r2SCAN predicts that Sc2GeO5 in C2/c, monoclinic has a formation energy of -3.07 eV per atom.

PBEsol predicts that Sc2CBi in P63/mmc has a formation energy of -0.73 eV per atom.

G₀W₀@r2SCAN predicts that Pb3SnTe4 in Pm-3m, cubic has a calculated band gap by G0W0 of 0.42 eV.

r2SCAN+rVV10 predicts that Sc3Pt2In3 in P-62m has a density of 9.03 g/cm³, an energy above competing phases of -29 meV/atom, a cohesive energy of 5.06 eV/atom and a states at Fermi level of 0.55 per eV per atom.

r2SCAN+rVV10 gives Ca3Y in P4/nmm (remark: the magnetic order is undecided) a net magnetic moment of 0.13 μB per atom.

r2SCAN predicts that NeY16Hf4N20 in P-4 (no spin) has a calculated band gap of 0.00 eV.

r2SCAN+rVV10 predicts that hexagonal Li2O2 in P63/mmc has a density of 2.42 g/cm³, an energy above competing phases of -45 meV/atom and a cohesive energy of 3.80 eV/atom. In experiments on it, the density is 2.31 g/cm³ (hexagonal, 298 K).

r2SCAN predicts that PdGe2(101) surface in Pnnm, orthorhombic has a surface energy of 0.90 J/m².

r2SCAN+U predicts that Ba7BiW16O48 in P1 has a net magnetic moment of 0.24 μB per atom.

DD-RSH-CAM, as a correction to r2SCAN+rVV10 gives La3GaO6(110) surface in Cmc21, orthorhombic an ionisation energy by DD-RSH-CAM of 6.44 eV and an electron affinity by DD-RSH-CAM of -0.32 eV.

PBEsol gives Dy2FeN3 in Immm, orthorhombic a volume of 12.2 Å³ per atom.

r2SCAN predicts that AuScO2(10-10) surface in P63/mmc, hexagonal has an ionization potential of 5.22 eV.

r2SCAN gives Pb8PdSn7Te16 in Cm, monoclinic a net magnetic moment of 0.00 μB per atom.

r2SCAN predicts that YTiNi in P4/nmm has a volume of 19.4 Å³ per atom.

G₀W₀@r2SCAN (with r2SCAN's spin-orbit coupling added) predicts that Hg2BeTe3 in Cc, monoclinic has a calculated least direct gap by G0W0 with spin-orbit coupling of 1.01 eV and a calculated excess of the least direct gap over the band gap by G0W0 with spin-orbit coupling of 0.00 eV.

r2SCAN predicts that Ba2GaSnN in P21/m, monoclinic has a volume of 29.6 Å³ per atom.

HSE06 gives Li8Mn4O11 in P1 a calculated band gap of 3.24 eV.

r2SCAN+rVV10 gives the (102) surface of stannite Cu2HgGeS4 in I-42m a surface energy of 0.62 J/m².

r2SCAN+rVV10 predicts that LiBaYTe3 in Cmcm, orthorhombic has a formation energy of -1.75 eV per atom.

r2SCAN predicts that CoZr7O16 in P1 has a volume of 11.7 Å³ per atom.

r2SCAN predicts that Sc3GeN(100) surface in P4/mbm, tetragonal has a surface energy of 1.37 J/m².

HSE06 predicts that Sr2Ti6O11N2 in Cm, monoclinic has a calculated band gap of 3.09 eV.

r2SCAN gives the (0001) surface of Bi3SbTe2 in P-3m1 (remark: on (0001), nearest to Sb) a barrier to splitting gaseous H2 in r2SCAN of 1.79 eV, a transition-state energy for splitting H2 in r2SCAN of 1.79 eV and an energy of H2's fragments side by side in r2SCAN of 1.42 eV.

r2SCAN gives a neutral Zn vacancy in Sc2ZnN in Cmcm a change of the net moment by a vacancy of 0.89 μB.